First-principles data

[DFT (LDA)] Pd₂AgZn [Fm3̄m, #225], Ag_Pd⁰, 32-atom supercell, elemental reference states (remark: doubtful: it includes the strain energy of another functional's geometry): formation energy = 0.6 eV